{"compound": "a-Fe50Ni33P17", "method": "r2SCAN", "remark": "a learned potential made the glass", "ρ [g/cm3]": 7.61}
{"compound": "amorphous Ge32Sn14S54", "method": "r²SCAN+rVV10", "remark": "a learned potential made the glass", "ρ [g/cm3]": 3.85}
{"compound": "amorphous Al61Sr39 oxide", "method": "r²SCAN+rVV10", "remark": "a learned potential made the glass", "ρ [g/cm3]": 3.603, "Young's modulus [GPa]": 86.338, "⟨CN_cation⟩": 5.090, "average distance between bonded atoms [Å]": 2.192, "formation energy [eV/atom]": -3.256}
{"compound": "melt-quenched amorphous As29Ge7Te64", "method": "a learned potential", "ρ [g/cm3]": 5.382, "atomic number density [atoms/nm³]": 29.880, "⟨CN⟩": 2.589}